DFT results

1. La2Ir2Zn [Immm], on the lattice of La2Ni2Zn: HSE06 hybrid DFT density of states within about 0.2 eV of the Fermi level 0.575 states/eV per atom